DFT results

According to r²SCAN, CuO3W (space group Cmmm, No. 65) has a volume of 13.1 Å³ per atom.
According to r²SCAN, O5PtZn3 (space group Pbam, No. 55) has a volume of 11.3 Å³ per atom.
According to HSE06+D3, CoSiTe4 (space group P2/m) has a volume of 22.3 Å³ per atom.
According to r²SCAN, Cu2Mo2O5 (space group Pmma, No. 51) has a volume of 12.8 Å³ per atom.
According to r²SCAN, CsMnTe2 (space group I-4m2) has a volume of 38.0 Å³ per atom.
According to r²SCAN, B4Be4W5 (space group I4/mmm, No. 139) has a volume of 10.0 Å³ per atom.
According to HSEsol, Ba2Sb2Te5 (space group P2_1/c, No. 14) (spin-paired calculation) has a volume of 35.3 Å³ per atom.
At the r²SCAN level, Hf2O5Sr (space group Cmmm, No. 65) shows a volume of 13.7 Å³ per atom.
At the r2SCAN+rVV10 level, MgAuInSe2 (space group I4/mmm) shows a volume of 21.4 Å³ per atom.
At the r²SCAN level, Al4Co2Fe (space group R-3m, No. 166) shows a volume of 13.0 Å³ per atom.
According to GGA-PBEsol, GaSn5Sr (space group Cm, No. 8) has a volume of 29.7 Å³ per atom.
At the r2SCAN+U level, Sr6ZrTi3Tc2O18 (space group P21/c) shows a volume of 12.4 Å³ per atom.
According to r²SCAN, Hf3MgMo (space group P3, No. 143) has a volume of 20.9 Å³ per atom.
According to r2SCAN+rVV10, CoCu2Se3 (space group Pc, No. 7) has a volume of 17.0 Å³ per atom.
At the r²SCAN level, Be3CoPt4 (space group I4/mmm, No. 139) shows a volume of 12.1 Å³ per atom.
According to r2SCAN+U, Ni2O5Si (space group C2, No. 5) has a volume of 12.3 Å³ per atom.